DFT results

Formula & Case & Method & Remark & Result \\
\hline
NF$_{3}$ adsorbed on OH-terminated amorphous Al$_{2}$O$_{3}$ (7.2 OH nm⁻²) & molecular adsorbate, areal density 0.90 nm⁻² & ωB97M-V//r2SCAN+rVV10 & not checked against measurements; one small patch, and a learned potential made the glass; the surface is metastable, as it has a lower form & adsorption energy (negative if bound) -0.39 eV \\
amorphous In-Ga-Zn-O (In:Ga:Zn = 2:1:1) & In atom (neighbours O at 2.07, 2.11, 2.15 and 2.22 Å; nearest metal In at 3.12 Å; 2.15 Å from the defect) with the most spin in its sphere at an O vacancy (charge +1; the missing O was bonded to 2 In and 2 Zn; nearest metals In at 2.1 Å, Zn at 2.2 Å, In at 2.3 Å, Zn at 2.5 Å and Zn at 3.5 Å) & LAK on r2SCAN geometries & not checked against measurements; a learned potential made the glass; it may ionize in a larger cell; the isotropic part lacks core polarization; this form is never the stable one in HSE06 & isotropic ¹¹⁵In hyperfine coupling 1756 MHz; principal ¹¹⁵In hyperfine value (smallest in size) 1706 MHz; principal ¹¹⁵In hyperfine value (middle in size) 1709 MHz; principal ¹¹⁵In hyperfine value (largest in size) 1853 MHz \\
amorphous Si$_{3}$N$_{4}$ with 4.3 NH$_{2}$ and 4.3 NH per 100 Å² of surface & reaction N-H* + HfCp(NMe2)3 → N-Hf(C5H5)(NMe2)2* + HNMe2 (HfCp(NMe2)3 = (cyclopentadienyl)tris(dimethylamido)hafnium) at a full inhibitor layer of butylamine (bound by BuNH2 → C4H11N*; 1.7 per nm²), less one molecule per cell,, slab cell with a surface area of 1.16 nm² & HSE06-D3(BJ)//r2SCAN+rVV10 & not checked against measurements; its edge-sharing tetrahedra may be unusually reactive; one patch of a glass that a learned potential made; the slab has a lower form & transition-state energy (relative to the separated reactants) -0.26 eV; activation barrier (from the adsorbed state) 1.00 eV; shift of the transition-state energy by the inhibitor (inhibited less uninhibited surface, each at its best site) 0.33 eV; reaction energy (from the separated reactants to the separated products) -1.06 eV \\
Co(CH$_{2}$CHCH$_{2}$)* dissociation to Co(CH$_{2}$CHCH)* + H* on the CoAl(110) surface exposing both Al and Co & - & rev-vdW-DF2 & this method puts whole depositions too far uphill; the program warned about an electronic state & reaction energy (each species adsorbed separately) -0.04 eV \\
gaseous Ti2(OiPr)4Cl4 & from the crystal with space group P21/c, 2 formula units per primitive cell & rev-vdW-DF2 & - & dipole moment 0.00 D; lowest harmonic wavenumber 11 cm-1; mean Ti-Cl bond length 2.256 Å; mean Ti-O bond length 1.941 Å; mean bridged Ti-Ti distance 3.250 Å \\
coherent Co/TiC(100) film-substrate system, with Co strained to the bare substrate & - & PBEsol & the same calculation in r2SCAN+rVV10 missed its lab check on wetting & energy per atom to add monolayer 1 from the unstrained bulk metal (negative if it wets) 1.30 eV; energy per atom to add monolayer 2 from the unstrained bulk metal -0.36 eV; energy per atom to add monolayer 3 from the unstrained bulk metal 0.36 eV; change in surface energy from the first monolayer, against the bulk metal 2.23 J/m²; binding energy per atom of the first monolayer against free atoms (positive if bound) 4.52 eV \\
InGaZnO$_{4}$ with an amorphous structure & O atom (bonded to 1 Ga and 2 Zn; 1.67 Å from the defect) at interstitial H (charge -1; as a hydroxyl; nearest metals Zn at 2.4 Å, Ga at 2.5 Å, Ga at 2.7 Å, Zn at 2.9 Å and Zn at 2.9 Å) & LAK on r2SCAN geometries & such values missed their lab check; a learned potential made the glass; it may ionize in a larger cell; metals trap two of the electrons, and in HSE06 such forms are almost never as stable as charge +1 & quadrupole coupling C_Q of ¹⁷O 3.84 MHz \\
Si$_{3}$H$_{8}$/NiSi(111) with mixed Ni/Si termination & - & rev-vdW-DF2 & this method missed its lab check; some starts fell apart, so it may be short-lived & adsorption energy (negative if bound) -0.60 eV; formation energy (against SiH4(g) and H2(g)) -0.44 eV \\